Calculated properties

AM05 run on L12 CrPt3(111) surface [No. 221], 8.9 Å film (remark: doubtful) finished: D(E) averaged from about 0.2 eV below to about 0.2 eV above EF = 1.492 states/eV per atom
DFT (PBEsol) run on BaPd2P4 [I4/mmm], (100) surface, 6.8 Å film finished: D(E) averaged from about 0.2 eV below to about 0.2 eV above EF = 0.211 states/eV per atom
r2SCAN meta-GGA run on ZrPdSn [Pnma], (100) surface, 13.0 Å film finished: D(E) averaged from about 0.2 eV below to about 0.2 eV above EF = 0.473 states/eV per atom
HSE06 hybrid DFT run on HfNb2Mo8 [C2/m], (001) surface, 20.6 Å film finished: D(E) averaged from about 0.2 eV below to about 0.2 eV above EF = 0.534 states/eV per atom
DFT-LDA run on Zr2BTe(11-20) surface [No. 194], 9.0 Å film finished: D(E) averaged from about 0.2 eV below to about 0.2 eV above EF = 0.509 states/eV per atom
DFT (PBEsol) run on PdCd, (110) thin film, about 11 Å thick finished: D(E) averaged from about 0.2 eV below to about 0.2 eV above EF = 0.422 states/eV per atom
HSE06 hybrid DFT run on Hf5TaFe4 [No. 123] finished: D(E) averaged from about 0.2 eV below to about 0.2 eV above EF = 0.314 states/eV per atom
r2SCAN+rVV10 run on V11Co [Immm], (001) surface, 18.4 Å film finished: D(E) averaged from about 0.2 eV below to about 0.2 eV above EF = 1.205 states/eV per atom
r2SCAN meta-GGA run on SrYPt2P2 [P-3m1], (11-20) surface, 4.1 Å film finished: D(E) averaged from about 0.2 eV below to about 0.2 eV above EF = 0.374 states/eV per atom
HSEsol run on Fe2PdNi [No. 139] finished: D(E) averaged from about 0.2 eV below to about 0.2 eV above EF = 0.374 states/eV per atom, DOS spin polarization near EF = -46.44 %, largest local magnetic moment (spin contribution) = 3.280 μ_B
r2SCAN+SOC run on TaV5C4 [No. 12] finished: D(E) averaged from about 0.2 eV below to about 0.2 eV above EF = 0.547 states/eV per atom
DFT-LDA run on Fe8Co2Si [C2/m], (100) surface, 13.7 Å film finished: D(E) averaged from about 0.2 eV below to about 0.2 eV above EF = 0.975 states/eV per atom, DOS spin polarization near EF = -32.70 %, largest local magnetic moment (spin contribution) = 2.709 μ_B
TASK run on V2O3 [C2/m] finished: D(E) averaged from about 0.2 eV below to about 0.2 eV above EF = 0.561 states/eV per atom
r2SCAN+SOC run on PtAl4Ge(101) surface [No. 123], 10.3 Å film finished: D(E) averaged from about 0.2 eV below to about 0.2 eV above EF = 0.151 states/eV per atom
r2SCAN+SOC run on SrRuGe3 [I4mm] finished: D(E) averaged from about 0.2 eV below to about 0.2 eV above EF = 0.533 states/eV per atom
r2SCAN meta-GGA run on TaFeGe [P-62m], (10-10) surface, 16.1 Å film finished: D(E) averaged from about 0.2 eV below to about 0.2 eV above EF = 0.597 states/eV per atom, DOS spin polarization near EF = -6.65 %, largest local magnetic moment (spin contribution) = 2.877 μ_B